r2SCAN+rVV10 run on HgBeTe2 (I-42d) finished: vib. free energy (50 K) = 31 meV per atom, vib. free energy (100 K) = 24 meV per atom, vib. free energy (200 K) = -1 meV per atom, vib. free energy (298 K) = -37 meV per atom, vib. free energy (600 K) = -189 meV per atom, vib. free energy (1000 K) = -450 meV per atom
r2SCAN run on Ca2NI (P63/mmc) finished: vib. free energy (50 K) = 37 meV per atom, vib. free energy (100 K) = 34 meV per atom, vib. free energy (200 K) = 17 meV per atom, vib. free energy (298 K) = -10 meV per atom, vib. free energy (600 K) = -135 meV per atom, vib. free energy (1000 K) = -359 meV per atom
r2SCAN run on La2SiO4Te (Pbcm) finished: vib. free energy (50 K) = 63 meV per atom, vib. free energy (100 K) = 60 meV per atom, vib. free energy (200 K) = 47 meV per atom, vib. free energy (298 K) = 26 meV per atom, vib. free energy (600 K) = -76 meV per atom, vib. free energy (1000 K) = -265 meV per atom
r2SCAN run on D019 WIr3 (P63/mmc, No. 194) finished: vib. free energy (50 K) = 28 meV per atom, vib. free energy (100 K) = 25 meV per atom, vib. free energy (200 K) = 6 meV per atom, vib. free energy (298 K) = -24 meV per atom, vib. free energy (600 K) = -159 meV per atom, vib. free energy (1000 K) = -397 meV per atom
r2SCAN run on La2MoO6 (I41/acd, No. 142) finished: vib. free energy (50 K) = 62 meV per atom, vib. free energy (100 K) = 59 meV per atom, vib. free energy (200 K) = 48 meV per atom, vib. free energy (298 K) = 28 meV per atom, vib. free energy (600 K) = -69 meV per atom, vib. free energy (1000 K) = -254 meV per atom
r2SCAN run on Sr3SbBO3 (P63/mmc, No. 194) finished: vib. free energy (50 K) = 62 meV per atom, vib. free energy (100 K) = 59 meV per atom, vib. free energy (200 K) = 43 meV per atom, vib. free energy (298 K) = 19 meV per atom, vib. free energy (600 K) = -92 meV per atom, vib. free energy (1000 K) = -295 meV per atom
r2SCAN run on cerussite (PbCO3) (Pnma) finished: vib. free energy (50 K) = 90 meV per atom, vib. free energy (100 K) = 86 meV per atom, vib. free energy (200 K) = 71 meV per atom, vib. free energy (298 K) = 48 meV per atom, vib. free energy (600 K) = -53 meV per atom, vib. free energy (1000 K) = -237 meV per atom
r2SCAN run on V2B3 (Cmcm, No. 63) finished: vib. free energy (50 K) = 96 meV per atom, vib. free energy (100 K) = 96 meV per atom, vib. free energy (200 K) = 93 meV per atom, vib. free energy (298 K) = 85 meV per atom, vib. free energy (600 K) = 29 meV per atom, vib. free energy (1000 K) = -95 meV per atom